Calculated properties

Q: What does DFT (r2SCAN) give for SrMg2RhGa (space group P4/mmm, No. 123)?
A: The reflectance dip wavelength is 740 nm and the reflectivity at the bottom of the spectral dip is 36 %.

Task: estimate the DFT (r2SCAN) result for MgCu2Si (space group Cmcm, No. 63).
Answer: reflectance dip wavelength 430 nm and reflectivity at the bottom of the spectral dip 43 %

Task: estimate the DFT (r2SCAN) result for CaCo2P2 (space group I4/mmm).
Answer: reflectance dip wavelength 400 nm and reflectivity at the bottom of the spectral dip 33 %

Q: What does DFT (r2SCAN) give for Sc2ON (space group C2/c, No. 15)?
A: The reflectance dip wavelength is 430 nm and the reflectivity at the bottom of the spectral dip is 2 %.

Task: estimate the DFT (r2SCAN) result for Sc2HfGa9 (space group P4/mmm).
Answer: reflectance dip wavelength 740 nm and reflectivity at the bottom of the spectral dip 62 %

Q: What does DFT (r2SCAN) give for Mg2Pd4InSn (space group R-3m, No. 166)?
A: The reflectance dip wavelength is 480 nm and the reflectivity at the bottom of the spectral dip is 20 %.

Q: What does DFT (r2SCAN) give for Au2ZnAl6 (space group Immm, No. 71)?
A: The reflectance dip wavelength is 660 nm and the reflectivity at the bottom of the spectral dip is 30 %.

Q: What does DFT (r2SCAN) give for SrAg2Al (space group Pnma, No. 62)?
A: The reflectance dip wavelength is 620 nm and the reflectivity at the bottom of the spectral dip is 61 %.

Q: What does DFT (r2SCAN) give for Ba2TaNb4O9 (space group P4/mmm, No. 123)?
A: The reflectance dip wavelength is 480 nm and the reflectivity at the bottom of the spectral dip is 21 %.

Task: estimate the DFT (r2SCAN) result for ThCr2Si2-type KNi2Se2.
Answer: reflectance dip wavelength 420 nm and reflectivity at the bottom of the spectral dip 8 %

Q: What does DFT (r2SCAN) give for Ti5Fe4Ir (space group P4/mmm, No. 123)?
A: The reflectance dip wavelength is 480 nm and the reflectivity at the bottom of the spectral dip is 47 %.

Q: What does DFT (r2SCAN) give for Mg3Rh3Sn (space group R-3m)?
A: The reflectance dip wavelength is 740 nm and the reflectivity at the bottom of the spectral dip is 56 %.

Q: What does r2SCAN+rVV10 give for La3AlO (space group Pm-3m, No. 221)?
A: The reflectance dip wavelength is 540 nm and the reflectivity at the bottom of the spectral dip is 59 %.

Task: estimate the DFT (r2SCAN) result for Sr2Sc4As3O2 (space group I4/mmm).
Answer: reflectance dip wavelength 640 nm and reflectivity at the bottom of the spectral dip 15 %

Task: estimate the DFT (r2SCAN) result for ZrAuZn2 (space group F-43m).
Answer: reflectance dip wavelength 530 nm and reflectivity at the bottom of the spectral dip 44 %

Q: What does r2SCAN+rVV10 give for La4GeAsI2 (space group P2/m)?
A: The reflectance dip wavelength is 700 nm and the reflectivity at the bottom of the spectral dip is 20 %.